Computed values

We ran r2SCAN meta-GGA on Cs3MnH5 (I4/mcm, #140) and found that its maximum magnetic moment on an individual atom is 3.44 μ_B, its volume magnetization μ_0M is 0.00 T and its lowest energy among non-FM spin configurations, referenced to FM is -7 meV per magnetic atom.

We ran GGA-PBE on VFe6Ge6 (P6/mmm) and found that its maximum magnetic moment on an individual atom is 1.94 μ_B, its volume magnetization μ_0M is 0.00 T, its unsigned degree of spin polarisation at E_F is 0.0 % and its lowest energy among non-FM spin configurations, referenced to FM is -30 meV per magnetic atom.

When BaV8O20 (P2) is calculated with r2SCAN+U, the maximum magnetic moment on an individual atom is 0.62 μ_B, the volume magnetization μ_0M is 0.00 T and the lowest energy among non-FM spin configurations, referenced to FM is -9 meV per magnetic atom.

Measurements on MnO (rock-salt, Fm-3m) find an ordered moment of 4.7 μB (for Mn). When MnO (P63/m) is calculated with r2SCAN+U, the maximum magnetic moment on an individual atom is 3.95 μ_B, the volume magnetization μ_0M is 0.00 T and the lowest energy among non-FM spin configurations, referenced to FM is -112 meV per magnetic atom.

We ran r2SCAN meta-GGA on RbLaFe4As4 (P4/mmm, #123) and found that its maximum magnetic moment on an individual atom is 2.83 μ_B, its volume magnetization μ_0M is 0.00 T, its unsigned degree of spin polarisation at E_F is 0.0 % and its lowest energy among non-FM spin configurations, referenced to FM is -175 meV per magnetic atom.

When K2CrSe2 (Immm, #71) is calculated with GGA-PBE, the maximum magnetic moment on an individual atom is 3.40 μ_B, the volume magnetization μ_0M is 0.00 T and the lowest energy among non-FM spin configurations, referenced to FM is -6 meV per magnetic atom.

We ran GGA-PBE on Rb3Mo2Cl9 (R3m, #160) and found that its maximum magnetic moment on an individual atom is 1.92 μ_B and its volume magnetization μ_0M is 0.16 T.

We ran r2SCAN+U on Ni5SiO8 (P-31m) (remark: the magnetic order is undecided) and found that its maximum magnetic moment on an individual atom is 1.51 μ_B, its volume magnetization μ_0M is 0.63 T, its unsigned degree of spin polarisation at E_F is 100 % and its lowest energy among non-FM spin configurations, referenced to FM is 0.3 meV per magnetic atom.

When LiNiF3 (R-3, #148) is calculated with r2SCAN+U (remark: the magnetic order is undecided), the maximum magnetic moment on an individual atom is 1.75 μ_B, the volume magnetization μ_0M is 0.46 T and the lowest energy among non-FM spin configurations, referenced to FM is 0.0 meV per magnetic atom.

When Mn2FeO6 (P-42_1m, #113) is calculated with r2SCAN+U, the maximum magnetic moment on an individual atom is 3.46 μ_B, the volume magnetization μ_0M is 0.55 T and the lowest energy among non-FM spin configurations, referenced to FM is -29 meV per magnetic atom.

When ZnCrF6 (R-3, #148) is calculated with r2SCAN meta-GGA, the maximum magnetic moment on an individual atom is 1.63 μ_B, the volume magnetization μ_0M is 0.24 T and the lowest energy among non-FM spin configurations, referenced to FM is 1 meV per magnetic atom.

When Cu3Co3O8 (R-3m, #166) is calculated with r2SCAN+U, the maximum magnetic moment on an individual atom is 2.33 μ_B, the volume magnetization μ_0M is 0.00 T, the unsigned degree of spin polarisation at E_F is 19 % and the lowest energy among non-FM spin configurations, referenced to FM is -92 meV per magnetic atom.

We ran r2SCAN meta-GGA on TlRu2VO8 (C2) and found that its maximum magnetic moment on an individual atom is 1.18 μ_B and its volume magnetization μ_0M is 0.00 T.

We ran r2SCAN+U on Cs3Cr2F12 (Cm) (remark: the magnetic order is undecided) and found that its maximum magnetic moment on an individual atom is 1.44 μ_B, its volume magnetization μ_0M is 0.00 T and its unsigned degree of spin polarisation at E_F is 0.0 %.

When Ti2Zn (P63/mmc) is calculated with GGA-PBEsol (remark: the magnetic order is undecided), the maximum magnetic moment on an individual atom is 0.29 μ_B, the volume magnetization μ_0M is 0.00 T, the unsigned degree of spin polarisation at E_F is 0.0 % and the lowest energy among non-FM spin configurations, referenced to FM is -1 meV per magnetic atom.

When Gd4Ag9In3 (I4/mmm, #139) is calculated with r2SCAN meta-GGA, the maximum magnetic moment on an individual atom is 7.16 μ_B, the volume magnetization μ_0M is 0.00 T, the unsigned degree of spin polarisation at E_F is 0.0 % and the lowest energy among non-FM spin configurations, referenced to FM is -12 meV per magnetic atom.